{"formula": "CsRh(HF2)F4", "sg": "P-1", "xc": "r2SCAN", "hole effective mass at 2° from the normal to the ac plane [m0]": 5.7, "m_h* (3° from a) [m0]": 12}
{"formula": "cubic RhNiTiHf", "sg": "No. 216", "xc": "r2SCAN", "intraband plasma frequency [eV]": 5.38, "root-mean-square Fermi velocity [×10⁵ m/s]": 4.19, "λ × ρ_0 [×10⁻¹⁶ Ω m²]": 7.26}
{"formula": "orthorhombic SnNiCuS4", "sg": "No. 74", "xc": "r2SCAN", "absolute value of eQV_zz/h at the nickel nucleus [MHz]": 1.65, "highest nuclear quadrupole resonance frequency of nickel [MHz]": 0.872, "zz component of the Sn electric-field-gradient tensor in its principal axis system [×10²¹ V/m²]": -4.79, "asymmetry parameter of the electric field gradient at Sn": 0.05}
{"formula": "triclinic C12H8ClFN4O7", "sg": "No. 2", "xc": "HSE06", "computed E_g (direct) [eV]": 2.99, "computed band gap in the presence of spin-orbit coupling [eV]": 2.85}